First-principles data

## low-density amorphous structure of InGaZnO4 at 5.24 grams per cubic centimetre, O atom (bonded to 1 In, 1 Ga and 1 Zn at 1.83 to 2.19 Å), quenched sample no. 7, free of defects
LAK on r2SCAN geometries results
remark: such values missed their lab check; a learned potential made the glass
nuclear quadrupole coupling constant C_Q of ¹⁷O: 4.93 MHz

## amorphous InGaZnO_x (In/Ga/Zn molar ratio 4/1/1), O atom (bonded to 3 In; 2.25 Å from the defect) at interstitial H (charge -1; as H on metal; nearest metals Zn at 1.6 Å, In at 1.8 Å, In at 3.0 Å, Ga at 3.2 Å and In at 3.2 Å)
LAK on r2SCAN geometries results
remark: such values missed their lab check; a learned potential made the glass; usually not the lowest form at this charge
nuclear quadrupole coupling constant C_Q of ¹⁷O: 3.19 MHz

## amorphous InGaZnO_x (In/Ga/Zn molar ratio 5/1/3), O atom (bonded to 3 In; to 3 In and 1 Zn without the defect; 1.67 Å from the defect) at interstitial H (charge +1; as a hydroxyl; nearest metals Zn at 2.2 Å, Ga at 2.4 Å, In at 2.5 Å, In at 2.8 Å and In at 2.9 Å)
LAK on r2SCAN geometries results
remark: such values missed their lab check; a learned potential made the glass
nuclear quadrupole coupling constant C_Q of ¹⁷O: 3.59 MHz

## non-crystalline In-Zn oxide of metal composition In:Zn = 1:1, O atom (bonded to 2 In and 2 Zn; 2.48 Å from the defect) at interstitial H (charge -1; as a hydroxyl; nearest metals Zn at 2.4 Å, Zn at 2.5 Å, In at 2.5 Å, In at 2.6 Å and In at 2.7 Å)
r²SCAN results
remark: such values missed their lab check; a learned potential made the glass; it may ionize in a larger cell; metals trap two of the electrons, and in HSE06 such forms are almost never as stable as charge +1; includes a lasting rearrangement of the glass
nuclear quadrupole coupling constant C_Q of ¹⁷O: 1.98 MHz
asymmetry parameter η of the electric field gradient tensor: 0.49

## amorphous InGaZnO_x (In/Ga/Zn molar ratio 2/1/1), O atom (bonded to 3 In and 1 Ga; 2.88 Å from the defect) at an O vacancy (charge 0; the missing O was bonded to 3 In and 1 Zn; nearest metals In at 1.8 Å, In at 2.0 Å, Zn at 2.1 Å, In at 2.6 Å and Ga at 3.3 Å)
LAK on r2SCAN geometries results
remark: such values missed their lab check; a learned potential made the glass
nuclear quadrupole coupling constant C_Q of ¹⁷O: 3.48 MHz

## amorphous InGaZnO_x (In/Ga/Zn molar ratio 1/3/6), O atom (bonded to 1 Ga and 2 Zn at 1.79 to 1.97 Å) (the lower in coupling of 2 such), quenched sample no. 2, free of defects
r²SCAN results
remark: such values missed their lab check; a learned potential made the glass
nuclear quadrupole coupling constant C_Q of ¹⁷O: -5.09 MHz
asymmetry parameter η of the electric field gradient tensor: 0.73

## amorphous InGaZnO_x (In/Ga/Zn molar ratio 3/1/2), O atom (bonded to 1 In, 1 Ga and 2 Zn; 2.82 Å from the defect) at interstitial H (charge -1; as H on metal; nearest metals Zn at 1.7 Å, Ga at 1.8 Å, In at 2.6 Å, Ga at 3.2 Å and Zn at 3.2 Å)
r²SCAN results
remark: such values missed their lab check; a learned potential made the glass; usually not the lowest form at this charge; the sign means little, as η is near 1
nuclear quadrupole coupling constant C_Q of ¹⁷O: -2.54 MHz
asymmetry parameter η of the electric field gradient tensor: 0.95